Computed values

monoclinic HfO$_{2}$ of space group P21/c doped with Gd (6.25% of cation sites) and Sc (6.25% of cation sites), compensated by vacancies on 3.12% of O sites (stress-free, one quasi-random Hf28Gd2Sc2O62 cell) was studied in r2SCAN+rVV10 (remark: not checked against measurements), where its shortest cell edge in the pseudocubic setting equals 5.135 angstrom, its intermediate edge length of the pseudocubic cell equals 5.177 angstrom and its max(a$_{pc}$, b$_{pc}$, c$_{pc}$) equals 5.285 angstrom. interstitial fluorine in amorphous indium gallium zinc oxide (In:Ga:Zn = 2:2:1) (charge -1, as a fluoride ion, with F bonded to In at 2.13 Å, In at 2.16 Å) was studied in r2SCAN (remark: a learned potential made the glass), where its highest defect-mode frequency in the harmonic, fixed-host approximation equals 380 cm-1 and its net atomic charge of that F from Bader analysis equals -0.79 e. A C atom (bonded to 2 H and 2 C; one of 2 alike) of intact adsorbed BuSH on pristine molybdenum (110) substrate (coverage 0.89 per nm²) was studied in r2SCAN ΔSCF on r2SCAN+rVV10 geometries (remark: its lab check passed, but had no case like this; at best metastable, as a reacted form is lower; the hole is probably overscreened in this small cell; a charge-transfer final state, so the main line may lie higher), where its C 1s BE (vs. E$_{F}$, one-point calibration to experiment) equals 285.18 eV. I loss from SiIOC(CH$_{3}$)(CHC(CH$_{3}$)(O))* to form SiOC(CH$_{3}$)(CHC(CH$_{3}$)(O))* + I* on IrSi(011) (Si-terminated, axis convention b < a < c) was studied in RPBE//rev-vdW-DF2 (remark: not checked against measurements), where its reaction energy relative to isolated adsorbed species, without coadsorbate interactions equals 0.24 eV.